- cyclo[C(CH2CH3)CH2CH2CH2CH2CH] adsorbed on Mo(321): detailed balance with unit sticking on r²SCAN+rVV10//rev-vdW-DF2 (remark: the same calculation in rev-vdW-DF2 missed its lab check on binding energies) log10 of the desorption rate constant in s⁻¹ (200 °C) -5.9, log10 of the desorption rate constant in s⁻¹ (300 °C) -1.7, log10 of the desorption rate constant in s⁻¹ (400 °C) 1.3